Simulation summary

Crystal & System & Functional & Remark & Electron affinity (EA) [eV] \\
\hline
MoSeTe & isolated sheet, -1.2% uniaxial strain in its plane, at right angles to a shortest lattice vector & HSE06@PBE & - & 3.45 \\
Mo2SeS3 & sheet, -1.2% uniaxial strain along a shortest lattice vector & PBE & doubtful & 3.90 \\
GST124 & isolated sheet, on the lattice of SnSb2Te4 & r²SCAN & - & 4.30 \\
diarsenic trisulfide & isolated sheet & vdW-DF2 & - & 3.86 \\
LiBiCl4 & sheet & LAK & - & 4.56 \\
WTe2 & sheet, +1.6% uniaxial strain in its plane, at right angles to a shortest lattice vector, other dimensions held & PBEsol & - & 3.66 \\
WSSe & isolated sheet, +1% biaxial strain in its plane & PBEsol & doubtful & 4.16 \\
SnGeSe2 & isolated sheet & r²SCAN & doubtful: it relaxed to a cell whose proportions differ from the given one's by over 8% & 3.68 \\